Simulation summary

Pt in Fm-3m, No. 225, H at an interstitial site (H_i), most stable site, H next to 4 Pt / r²SCAN (remark: run without spin, though r2SCAN would give the crystal moments) / shortest H-Pt distance 1.80 Å / distance of H from the nearest ideal Pt site 1.71 Å